| crystal | case | method | remark | stable charge with the Fermi level at the VBM of GaN [e] | stable charge with the Fermi level at the CBM of GaN [e] |
|---|---|---|---|---|---|
| N vacancy with added OH near the interface of Si3N4 on the polar faces of GaN | 1.2 Å into the amorphous Si3N4 from interface 1, the Ga face, (0001), of GaN against Si3N4 | HISS | one site in one model; shallow levels aren't counted; the passivant doesn't stay bonded at the defect | 2 | 0.00 |
| H_i near the HfO2/GaN(0001) interface | 1.2 Å into the GaN from interface 1, the Ga face, (0001), of GaN against HfO2, bonded to 1 N at charge +1, bonded to 1 Ga + 1 Hf at charge -1 | TASK | one site in one model; shallow levels aren't counted; its depth differs with its charge | 1 | -1 |
| Ga_Al defect near the Al2O3-on-GaN(0001) interface | 1.1 Å into the amorphous Al2O3 from interface 2, the N face, (000-1), of GaN against Al2O3, at a site bonded to 1 N + 4 O | HISS | one site in one model; shallow levels aren't counted | 1 | 0.00 |
| missing oxygen atom with 2 added hydrogen atoms near the interface of SiO2 with the polar faces of GaN | 1.4 Å into the amorphous SiO2 from interface 2, the N face, (000-1), of GaN against SiO2 | TASK | one site in one model; shallow levels aren't counted; the passivant doesn't stay bonded at the defect; a nearby site is lower; a lower state of another sort isn't counted; includes a wider rearrangement of the stack | 4 | 0.00 |
| O on N's site with added H near the interface of pseudomorphic Al0.25Ga0.75N on GaN(0001) | 4.2 Å into the GaN from interface 1, the Ga face, (0001), of GaN against Al0.25Ga0.75N | r2SCAN | one site in one model; shallow levels aren't counted; the passivant doesn't stay bonded at the defect | 2 | 0.00 |
| H interstitial near the interface of fully strained Al0.5Ga0.5N on GaN(0001) | 2.7 Å into the GaN from interface 1, the Ga face, (0001), of GaN against Al0.5Ga0.5N, bonded to 1 N at charge +1, bonded to 3 Ga at charge -1 | HSE06 | one site in one model; shallow levels aren't counted; its depth differs with its charge | 1 | -1 |
| O_i near the Al2SiO5/GaN(0001) interface | 1.3 Å into the amorphous Al2SiO5 from interface 2, the N face, (000-1), of GaN against Al2SiO5, bonded to 2 Al + 1 Si at charge +2, bonded to 3 Al at charge -2 | TASK | one site in one model; shallow levels aren't counted; includes a wider rearrangement of the stack; the defect moves or rebonds away from this site; its depth differs with its charge | 0.00 | -2 |